formula  case  theory  remark  thermodynamic threshold energy at 0 K [eV]
reaction CF3CH2CH3(g) + e⁻ → CH3CH2CF2(g) + F⁻(g)  parent molecule: 1,1,1-trifluoropropane  B2GP-PLYP-D3(BJ)//ωB97X-D3(BJ)  not checked against measurements  1.98